Compound, Space group, Theory, Remark, Highest-frequency Γ mode without LO–TO splitting [1/cm]
RuSr2LiO6, "I4/m, No. 87", SevenNet-0 (machine-learned potential), without LO-TO splitting, 713
KTi2NbO6, C2/m, SevenNet-0 (machine-learned potential), without LO-TO splitting, 645